First-principles data

Zn on La's site in hexagonal La2O3 (P-3m1) (charge -2, spin 1/2, about Cs symmetry, nucleus: La with 7 O at 2.34 to 2.76 Å, 6.16 Å from the atom with the most spin) was studied in hybrid DFT (HSE06) (remark: this charge is never the stable one; the isotropic part lacks core polarization), where its A_iso(¹³⁹La) equals 30.5 MHz and its lanthanum-139 axial hyperfine parameter b (with A∥ = a + 2b) equals 0.21 MHz.